Simulation summary

We ran r²SCAN+rVV10 shifted to the HSE06 gap on C$_{32}$H$_{36}$FeN$_{4}$ [P$\bar{1}$] and found that its refractive index n at 42° from [010] (λ = 589 nm) is 1.62, its principal index of refraction at λ = 589 nm with vibration direction 14° from c is 2.81 and its principal refractive index at 589 nm (40° from a) is 3.23.

We ran r²SCAN+rVV10 shifted to the HSE06 gap on C$_{7}$H$_{7}$N$_{2}$NdO$_{8}$ [P$\bar{1}$] and found that its principal refractive index at 589 nm (44° from a) is 1.57, its refractive index n at 56° from [010] (λ = 589 nm) is 1.78 and its principal index of refraction at λ = 589 nm with vibration direction 48° from c is 1.87.

When Sr$_{2}$La$_{3}$PaN$_{6}$ [C2/m] is calculated with r²SCAN shifted to the HSE06 gap, the principal index of refraction at λ = 589 nm with vibration direction 18° from c is 2.93, the refractive index n$_{b}$ at 589 nm is 3.07 and the principal refractive index at 589 nm (38° from a) is 3.28.

We ran r²SCAN+rVV10 shifted to the HSE06 gap on Rb$_{3}$ScAs$_{2}$ [Ibam] and found that its n (E ∥ a, λ = 589 nm) is 2.91, its refractive index n$_{b}$ at 589 nm is 2.83 and its n (E ∥ c, λ = 589 nm) is 3.25.

When C$_{5}$H$_{8}$N$_{4}$O$_{6}$ [P$\bar{1}$] is calculated with r²SCAN+rVV10 shifted to the HSE06 gap, the principal index of refraction at λ = 589 nm with vibration direction 43° from c is 1.45, the refractive index n at 21° from [010] (λ = 589 nm) is 1.90 and the principal index of refraction at λ = 589 nm with vibration direction 49° from c is 2.09.

When MgCdZn$_{2}$Te$_{4}$ [I$\bar{4}$2m] is calculated with r²SCAN shifted to the HSE06 gap + SOC, the n$_{⊥c}$ (λ = 589 nm) is 2.92 and the n (E ∥ c, λ = 589 nm) is 2.90.

We ran r²SCAN+rVV10 shifted to the HSE06 gap on C$_{17}$H$_{14}$Cl$_{2}$N$_{2}$O$_{2}$ [P$\bar{1}$] and found that its principal refractive index at 589 nm (19° from a) is 1.62, its refractive index n at 18° from [010] (λ = 589 nm) is 2.23 and its principal index of refraction at λ = 589 nm with vibration direction 32° from c is 3.19.

We ran r²SCAN shifted to the HSE06 gap on Sr$_{3}$Ga$_{3}$Ge$_{2}$NbO$_{14}$ [P321] and found that its n$_{⊥c}$ (λ = 589 nm) is 1.83 and its n (E ∥ c, λ = 589 nm) is 1.90.